First-principles data

Task: estimate the PBE0-D3(BJ)//ωB97X-D3(BJ) result for the gas-phase dissociative ionization e⁻ + BMe(NMe2)2 → B(NMe2)2 + CH3⁺ + 2 e⁻ (remark: not checked against measurements).
Answer: thermochemical threshold at 0 K 14.12 eV

Q: What does ωB97M-V//ωB97X-D3(BJ) give for the gas-phase dissociative ionization e⁻ + RhCp(py) → RhCp + pyridine⁺ + 2 e⁻ (py: pyridine) (remark: not checked against measurements)?
A: The thermochemical threshold at 0 K is 11.00 eV.

Q: What does B2GP-PLYP-D3(BJ)//ωB97X-D3(BJ) give for the gas-phase dissociative electron attachment e⁻ + GeMe(NH2)3 → GeMe(NH2)2 + NH2⁻ (remark: not checked against measurements)?
A: The thermochemical threshold at 0 K is 3.10 eV.

Q: What does B2GP-PLYP-D3(BJ)//ωB97X-D3(BJ) give for gas-phase dissociative attachment (e + Al(CF3)3 → CF3⁻ + Al(CF3)2) (remark: not checked against measurements)?
A: The thermochemical threshold at 0 K is 1.46 eV.

Q: What does ωB97M-V//ωB97X-D3(BJ) give for the gas-phase dissociative ionization e⁻ + SiMe(OEt)2 → Si(OEt)2 + CH3⁺ + 2 e⁻ (remark: not checked against measurements)?
A: The thermochemical threshold at 0 K is 11.31 eV.

Q: What does ωB97M-V//ωB97X-D3(BJ) give for the gas-phase ion-pair formation e⁻ + AlMe2(acac) → AlMe(acac)⁺ + CH3⁻ + e⁻ (acac: acetylacetonato) (remark: not checked against measurements)?
A: The thermochemical threshold at 0 K is 8.57 eV.

Task: estimate the ωB97M-V//ωB97X-D3(BJ) result for the gas-phase ion-pair formation e⁻ + Ta(NtBu)(NMe2)2 → Ta(NtBu)(NMe2)⁺ + NMe2⁻ + e⁻ (remark: not checked against measurements).
Answer: thermochemical threshold at 0 K 9.58 eV

Q: What does ωB97M-V//ωB97X-D3(BJ) give for the gas-phase DI channel e⁻ + SF3Br → 2e⁻ + SF3⁺ + Br (remark: not checked against measurements)?
A: The thermochemical threshold at 0 K is 10.01 eV.

Q: What does r2SCAN-D4//ωB97X-D3(BJ) give for gas-phase dissociative attachment (e + Os(OH)4 → OH⁻ + Os(OH)3) (remark: not checked against measurements; a ground state's spin is unsure)?
A: The thermochemical threshold at 0 K is 1.69 eV.

Q: What does ωB97M-V//ωB97X-D3(BJ) give for the gas-phase dissociative ionization e⁻ + P(OEt)3 → P(OEt)2 + OEt⁺ (rearranged) + 2 e⁻ (remark: not checked against measurements)?
A: The thermochemical threshold at 0 K is 10.21 eV.

Task: estimate the CCSD(T)//ωB97X-D3(BJ) result for the gas-phase dissociative electron attachment e⁻ + Ti(NMe2)(OH) → Ti(NMe2)⁻ + OH (remark: not checked against measurements).
Answer: thermochemical threshold at 0 K 4.58 eV

Task: estimate the ωB97M-V//ωB97X-D3(BJ) result for the dissociative attachment of a free electron to RhH2Cl (gas phase, products RhHCl⁻ and H) (remark: not checked against measurements; a species has a lower, rearranged form).
Answer: thermochemical threshold at 0 K 0.43 eV

Task: estimate the CCSD(T)//ωB97X-D3(BJ) result for electron-induced dipolar dissociation (DD) of an isolated CoF molecule into Co⁺ and F⁻ (remark: not checked against measurements; a ground state's spin is unsure).
Answer: thermochemical threshold at 0 K 8.88 eV

Task: estimate the ωB97M-V//ωB97X-D3(BJ) result for the electron-attachment-induced dissociation of vapor-phase CF3CF=CHF into CF3CFCF⁻ and neutral H (parent molecule: (Z)-1,2,3,3,3-pentafluoropropene) (remark: not checked against measurements).
Answer: thermochemical threshold at 0 K 2.13 eV

Q: What does ωB97M-V//ωB97X-D3(BJ) give for the gas-phase ion-pair formation e⁻ + Hf(NMe2)2(OiPr) → Hf(NMe2)2⁺ + OiPr⁻ + e⁻ (remark: not checked against measurements)?
A: The thermochemical threshold at 0 K is 9.09 eV.

Q: What does r2SCAN-D4//ωB97X-D3(BJ) give for the gas-phase dissociative electron attachment e⁻ + AlH2Et → AlH2 + C2H5⁻ (remark: not checked against measurements)?
A: The thermochemical threshold at 0 K is 3.37 eV.

Task: estimate the r2SCAN-D4//ωB97X-D3(BJ) result for the gas-phase dissociative ionization e⁻ + ZnEt2(NMe3) → ZnEt(NMe3)⁺ + C2H5 + 2 e⁻ (remark: not checked against measurements).
Answer: thermochemical threshold at 0 K 7.34 eV

Task: estimate the CCSD(T)//ωB97X-D3(BJ) result for the gas-phase dissociative ionization e⁻ + RuH2F2 → RuH2F⁺ (rearranged) + F + 2 e⁻ (remark: not checked against measurements).
Answer: thermochemical threshold at 0 K 13.15 eV

Q: What does r2SCAN-D4//ωB97X-D3(BJ) give for the gas-phase dissociative ionization e⁻ + SiCl3(NEtMe) → SiCl3 + NEtMe⁺ (rearranged) + 2 e⁻ (remark: not checked against measurements)?
A: The thermochemical threshold at 0 K is 9.12 eV.

Q: What does CCSD(T)//ωB97X-D3(BJ) give for the gas-phase dissociative ionization e⁻ + Ge(SH) → Ge⁺ + SH + 2 e⁻ (remark: not checked against measurements)?
A: The thermochemical threshold at 0 K is 11.06 eV.

Task: estimate the r2SCAN-D4//ωB97X-D3(BJ) result for the gas-phase dissociative electron attachment e⁻ + HfBr3 → HfBr2⁻ + Br (remark: not checked against measurements).
Answer: thermochemical threshold at 0 K 3.44 eV

Q: What does r2SCAN-D4//ωB97X-D3(BJ) give for electron-induced dipolar dissociation (DD) of an isolated ReH molecule into Re⁺ and H⁻ (remark: not checked against measurements)?
A: The thermochemical threshold at 0 K is 9.00 eV.

Q: What does PBE0-D3(BJ)//ωB97X-D3(BJ) give for the gas-phase dissociative ionization e⁻ + SiMe2(nBu) → SiMe2 + nBu⁺ (rearranged) + 2 e⁻ (remark: not checked against measurements)?
A: The thermochemical threshold at 0 K is 9.70 eV.

Q: What does B2GP-PLYP-D3(BJ)//ωB97X-D3(BJ) give for the gas-phase dissociative electron attachment e⁻ + MoCp(CO)3 → Mo(CO)3 + Cp⁻ (remark: not checked against measurements)?
A: The thermochemical threshold at 0 K is 2.21 eV.